Calculated properties

1. SrScAgSeTe2 (Cmcm), (110) surface, 8.1 Å film: HSE06 hybrid DFT calculated direct gap E_g,dir 2.168 eV
2. Ba2H3I (P-3m1): HSE06 hybrid DFT calculated direct gap E_g,dir 3.581 eV